formula & space group & system & functional & CBM depth below vacuum [eV] \\
\hline
BaBi2O4 & R-3m & sheet, 2 layers & HISS & 1.70 \\
Rb2AgTaS4 & Fddd & (010) surface, 10.1 Å film & HSEsol & 2.88 \\
rhombohedral BaCaBiBr & R$\bar{3}$m, No. 166 & (10$\bar{1}$1) surface, film 4.5 angstroms in thickness & HISS & 2.55 \\
rhombohedral LuH$_{2}$Br & R$\bar{3}$m, No. 166 & 2D slab, 1 ML & rev-vdW-DF2 & 3.29 \\
Rb$_{4}$BeP$_{2}$ & - & thin (11$\bar{2}$0)-oriented layer, ~9 Å thick, indexed on the ordered crystal's axes, outermost Be replaced by Cd & DFT-HSE06 & 2.07 \\
AgSnCl3 & R-3 & (0001) surface, 12.0 Å film & DFT-HSE06 & 3.35 \\
tetragonal Mg$_{2}$Zn$_{3}$S$_{4}$Se & I$\bar{4}$m2, No. 119 & (100) surface, film 7.8 angstroms in thickness & DFT-r2SCAN & 3.27 \\
SrAuAs & I41md & (110) surface, 12.4 Å film & BEEF-vdW & 3.67 \\